Computed values

Q: What does BEEF-vdW give for FeCo2Sn4 (I4/mmm)?
A: The formation enthalpy is 0.2 eV/atom.

Q: What does LDA give for Ba2CuIn (Fm-3m)?
A: The formation enthalpy is -0.1 eV/atom.

Q: What does LDA give for BaSb2As2O11 (R-3m)?
A: The formation enthalpy is -1.8 eV/atom.

Q: What does HSE06 give for WRu2Ir (P4/mmm) (remark: doubtful: it includes the strain energy of another functional's geometry)?
A: The formation enthalpy is -0.2 eV/atom.

Task: estimate the SCAN result for FeMn3Al4 (P4/mmm) (remark: doubtful: it includes the strain energy of another functional's geometry).
Answer: formation enthalpy -0.3 eV/atom

Q: What does LDA give for Mg5CdS2Se2Te2 (P1)?
A: The formation enthalpy is -1.1 eV/atom.

Task: estimate the r2SCAN result for clinopyroxene MgGeO3 (C2/c).
Answer: formation enthalpy -2.4 eV/atom
In experiments on MgGeO3 (phase not stated), the formation enthalpy is -1208.3 kJ/mol (298 K).

Task: estimate the AM05 result for In2Ga2AlAs5 (R3m) (remark: doubtful: it includes the strain energy of another functional's geometry).
Answer: formation enthalpy -0.3 eV/atom

Q: What does vdW-DF3-opt2 give for HfSi (P63/mmc) (remark: doubtful: it includes the strain energy of another functional's geometry)?
A: The formation enthalpy is -0.1 eV/atom.
When HfSi (Pnma) is measured, the formation enthalpy is -142 kJ/mol (298 K).

Task: estimate the RPA@r2SCAN result for NiGaAs (F-43m).
Answer: formation enthalpy -0.3 eV/atom

Task: estimate the PBEsol result for Cu2Zn3O5 (R3m).
Answer: formation enthalpy -1.0 eV/atom

Q: What does PBEsol+SOC give for FrPdH2 (Cmcm) (remark: doubtful: it includes the strain energy of another functional's geometry)?
A: The formation enthalpy is -0.3 eV/atom.